Computed values

According to PBE+U, Co4OF6 (Ccce) has a formation energy of -2.12 eV/atom.
According to PET-OMAD-S (machine-learned potential), CdHgSSe (R3m) (+2.4% uniaxial strain along [0001], other dimensions held) has an energy relative to the unstrained cell of 4.035 meV/atom and a uniaxial stress, positive in tension of 1.998 GPa.
At the DFT-r2SCAN level, Na6CuCrF12 (R-3) shows a net magnetic moment of 0.25 μB/atom.
According to DFT-PBEsol, a 2D slab of ZrSSe has an ionization energy of 5.83 eV.
At the LDA (VWN) level, Sn3SiO8 (C2/m) shows a calculated band gap of 0.92 eV.
According to DFT-PBEsol, Sr2Fe2OS2F2 (I4/mmm) (no spin) has a density of states within about 0.2 eV of the Fermi level of 1.103 states/eV per atom.
At the DFT-r2SCAN level, Nb5Te4 (I4/m) shows a density of states within about 0.2 eV of the Fermi level of 0.582 states/eV per atom.
At the DFT-PBE level, ZrGeO4 (zirconium orthogermanate) (I-4m2) (remark: doubtful) shows a hole mass (harmonic mean over directions) of 5.601 m_e.
At the r2SCAN+D3(BJ)-ATM level, La2Si2O7 (lanthanum pyrosilicate) (P2_1/m) (+1.5% (001) biaxial strain) (remark: without LO-TO splitting) shows a highest zone-center phonon frequency of 1017 cm-1.
According to PBE+D3(BJ), ScNbS4 (P2/m) has a calculated band gap of 0.00 eV.
At the DFT-r2SCAN level, GeBi2Sb2Te7 (P-3m1) shows a mean electron effective mass of 0.14 m_e.
According to MACE-MPA-0+D3(BJ) (machine-learned potential), HgZn3S2Se2 (Amm2) (+1% (010) biaxial strain) has an energy relative to the unstrained cell of 1.523 meV/atom and a mean in-plane stress, positive in tension of 1.071 GPa.
At the DFT-PBEsol level, Sr2SnZrO6 (P4/mmm) shows a density of 5.798 g/cm³, a mean distance to the nearest neighbour of 2.207 Å, a lattice constant a of 4.111 Å, a lattice constant c of 8.154 Å and a mean distance from the Sn site to its 6 nearest neighbours of 2.043 Å.
According to vdW-DF-cx, α-cobalt metal (P6_3/mmc) (at 6 GPa) has a density of states within about 0.2 eV of the Fermi level of 0.861 states/eV per atom, a mean Fermi velocity of 3.383 10⁵ m/s, a spin polarisation near the Fermi level of -54.80 % and a largest spin moment on one atom of 1.541 μB. As measured, Co (P63/mmc) at ambient pressure has an ordered moment of 1.72 μB (for Co, 0 K, neutron diffraction).
At the DFT-PBEsol level, Ir3In (Pm-3m) shows a bulk modulus of 280 GPa.
At the WC level, L21 VNi2Sn shows a net magnetic moment of 0.17 μB/atom.
According to MEAM (force field), face-centered cubic palladium (-2% (001) biaxial strain) has an energy relative to the unstrained cell of 6.125 meV/atom and a mean in-plane stress, positive in tension of -3.533 GPa.
According to DFT-PBEsol, Ba2TiPbO6 (P4mm) (remark: doubtful) has a hole mass (harmonic mean over directions) of 1.121 m_e.
According to DFT-PBEsol, Sc2Ti2Se7 (C2/m) has a mean distance from the Se site to its first shell of neighbours of 2.543 Å.
According to MS2, AgCuZn2 (P4/mmm) has a density of states within about 0.2 eV of the Fermi level of 0.255 states/eV per atom and a mean Fermi velocity of 11.98 10⁵ m/s.
According to PW91, K2NbBiO6 (Fm-3m) (remark: doubtful) has a hole mass (harmonic mean over directions) of 1.456 m_e.
At the PBE+D3(BJ) level, dhcp aluminium shows a lowest optical phonon at the zone centre (negative if imaginary) of 89.13 cm⁻¹.
According to DFT-PBE, In3GaO6 (R3) has a volume of 12.4 Å³/atom.
At the PW91 level, hexagonal close-packed elemental silver shows a density of states within about 0.2 eV of the Fermi level of 0.287 states/eV per atom.